At the rVV10 level, a substitutional B impurity at the Se site (site 2 of 2) in epsilon-InSe (space group No. 187) (1 in 16) shows a substitutional energy of 4.25 eV.
According to DFT-PBEsol, a (001)-oriented surface of Y2ZrAs3 (space group No. 139) (16.8 Å film) has a calculated E_gap of 0.00 eV.
According to DFT-r2SCAN, a substitutional Ca impurity at the La site in SrLaCu2Sb2 (space group No. 164) (1 in 4) has a lattice constant a of 4.452 angstrom, a cell length c of 8.861 angstrom, a ⟨dNN⟩ (dopant site, 12-fold coordination) of 3.305 angstrom and a volume change per atom of -0.564 %.
At the DFT-r2SCAN level, a (100)-oriented surface of HgZnSeTe (space group No. 31) (4.3 Å film) shows an electron affinity of 3.62 eV.
According to BEEF-vdW, cubic K2IrBr6 (remark: doubtful: it includes the strain energy of another functional's geometry) has a formation energy from the elements of -1.11 eV atom⁻¹.
According to DFT (LDA), a slab model of the (110) surface of TiTaMnIr (about 9 Å thick, with Pd for the outermost Ir) has an E_vac − EF of 4.70 eV.
According to DFT-r2SCAN, a (100)-oriented surface of Y2HfP3 (space group No. 139) (11.6 Å film) has an E_vac − EF of 3.43 eV.
According to r2SCAN+D3(BJ)-ATM, the (010) surface of VNbO4 (space group C2/c) (10.0 Å film) has a total magnetic moment per atom of 0.33 μB/atom.